Computed values

- Hf2CrN3 (space group C2/c): DFT (PBEsol) heat of formation -1.48 eV per atom
- Hf2GeO6 (space group P-3m1): DFT (PBEsol) heat of formation -2.68 eV per atom